At the r2SCAN on r2SCAN+rVV10 geometries level, an F atom (bonded to Al of the surface) of reacted hexafluoroacetylacetone (enol) (split into C5H2F5O2 (on Al and N) and F (on Al)) on pristine AlN (10-10) facet (adsorbed at an areal density of 1.08/nm²) (remark: other products may be lower) shows a Bader atomic charge q(F) in the electronic ground state of -0.87 e, a Bader charge on F in the core-hole state, including the charge of the hole of -0.02 e and an extra electrons in the adsorbate's Bader volumes with the core hole relative to the ground state (overestimate of charge transfer) of 0.11.
According to r2SCAN on r2SCAN+rVV10 geometries, an F atom (bonded to C; one of 6 alike) of intact adsorbed hexafluoroacetylacetone (enol) on non-crystalline Al2O3 carrying 7.2 fluorine atoms per nm² of surface (adsorbed at an areal density of 0.90/nm²) (remark: one small patch, and a learned potential made the glass; the surface is metastable, as it has a lower form) has a Bader atomic charge q(F) in the electronic ground state of -0.66 e, a Bader charge on F in the core-hole state, including the charge of the hole of 0.08 e, an extra electrons in the adsorbate's Bader volumes with the core hole relative to the ground state (overestimate of charge transfer) of 0.08 and an initial-state ΔBE(F 1s) range across like atoms (max − min) of 0.21 eV.
At the r2SCAN on r2SCAN+rVV10 geometries level, an F atom (bonded to Mo; F-Mo 1.81 Å; one of 2 alike) of intact adsorbed MoF6 on pristine monoclinic HfO2(001) (adsorbed at an areal density of 0.95/nm²) (remark: the surface is metastable, as it has a lower form; partly dissociated, with a bond stretched by over 18%; at best metastable, as a reacted form is lower; a bond of the surface opens) shows a Bader atomic charge q(F) in the electronic ground state of -0.52 e and an initial-state ΔBE(F 1s) range across like atoms (max − min) of 0.14 eV.
According to r2SCAN on r2SCAN+rVV10 geometries, an F atom (in F4S; bonded to S, and to La of the surface; F-S 1.58 Å, F-surface La 3.00 Å) of reacted SF6 (split into F4S (on La) and 2 × F (on La)) on bare hexagonal La2O3(0001) (coverage 0.83 per nm²) (remark: other products may be lower) has a Bader atomic charge q(F) in the electronic ground state of -0.67 e.
At the r2SCAN on r2SCAN+rVV10 geometries level, an F atom (bonded to Al of the surface) of reacted ClF3 (split into Cl (on Al) and 3 × F (on Al)) on bare Al(111) (coverage 0.91 per nm²) (remark: other products may be lower) shows a Bader atomic charge q(F) in the electronic ground state of -0.85 e, a Bader charge on F in the core-hole state, including the charge of the hole of -0.03 e and an extra electrons in the adsorbate's Bader volumes with the core hole relative to the ground state (overestimate of charge transfer) of 0.28.
According to r2SCAN on r2SCAN+rVV10 geometries, an F atom (in C2HF3O2; bonded to C; one of 3 alike) of reacted CF3COOH (turned into C3H4F3O2 (with CH3 from the slab, on Si)) on a-SiO2 terminated by OSi(CH3)3 (2.1 nm⁻²) and OH (2.1 nm⁻²) (adsorbed at an areal density of 0.69/nm²) (remark: one small patch, and a learned potential made the glass; the surface is metastable, as it has a lower form; other products may be lower) has a Bader atomic charge q(F) in the electronic ground state of -0.67 e, a Bader charge on F in the core-hole state, including the charge of the hole of 0.07 e and an extra electrons in the adsorbate's Bader volumes with the core hole relative to the ground state (overestimate of charge transfer) of 0.13.
According to r2SCAN on r2SCAN+rVV10 geometries, an F atom (bonded to C of the surface) of reacted XeF2 (split into Xe (with no bond to the surface), CH3F (with CH3 from the slab, with no bond to the surface) and F (on Si)) on Si(111) slab with every first-layer Si terminated by a single CH3 (adsorbed at an areal density of 0.87/nm²) (remark: other products may be lower) has a Bader atomic charge q(F) in the electronic ground state of -0.67 e, a Bader charge on F in the core-hole state, including the charge of the hole of 0.07 e and an extra electrons in the adsorbate's Bader volumes with the core hole relative to the ground state (overestimate of charge transfer) of 0.26.
At the r2SCAN on r2SCAN+rVV10 geometries level, an F atom (bonded to 2 Ga of the surface; one of 3 alike) of reacted NF3 (split into NO (with O from the slab, with no bond to the surface) and 3 × F (on Ga)) on bare β-Ga2O3(010) (coverage 0.73 per nm²) (remark: the surface is metastable, as it has a lower form; other products may be lower) shows a Bader atomic charge q(F) in the electronic ground state of -0.76 e, a Bader charge on F in the core-hole state, including the charge of the hole of -0.02 e, an extra electrons in the adsorbate's Bader volumes with the core hole relative to the ground state (overestimate of charge transfer) of 0.23 and an initial-state ΔBE(F 1s) range across like atoms (max − min) of 0.24 eV.
According to r2SCAN on r2SCAN+rVV10 geometries, an F atom (bonded to C, and to Ti of the surface) of intact adsorbed CF3 on clean C54-TiSi2(001) slab (adsorbed at an areal density of 0.64/nm²) (remark: the thin slab distorts; the surface is metastable, as it has a lower form) has a Bader atomic charge q(F) in the electronic ground state of -0.67 e, a Bader charge on F in the core-hole state, including the charge of the hole of 0.00 e and an extra electrons in the adsorbate's Bader volumes with the core hole relative to the ground state (overestimate of charge transfer) of 0.40.
At the DFT-r2SCAN level, a Li(Ga)-F(i) pair in wurtzite GaN (charge -1, atom: F with 1 N at 1.49 Å and 1 Li at 1.75 Å, part of the defect) shows a ground-state q_Bader(F) of -0.48 e.
According to r2SCAN on r2SCAN+rVV10 geometries, an F atom (bonded to 2 In of the surface; one of 2 alike) of reacted ClF3 (split into Cl (on In and P), 2 × F (on In) and F (on P)) on pristine InP (110) facet (adsorbed at an areal density of 0.68/nm²) (remark: other products may be lower) has a Bader atomic charge q(F) in the electronic ground state of -0.79 e, a Bader charge on F in the core-hole state, including the charge of the hole of -0.05 e and an extra electrons in the adsorbate's Bader volumes with the core hole relative to the ground state (overestimate of charge transfer) of 0.24.
According to DFT-r2SCAN, F(i) in molybdenum carbide MoC (No. 187) (alternative low-energy site, F kicks out a host C atom and occupies its site, coordinated by 6 Mo and 3 C, 0.43 Å from the nearest ideal C position, with host C displaced off-lattice) has a q_Bader(F) of -0.77 e and a fluorine atomic volume V from Bader partitioning of 7.6 Å3.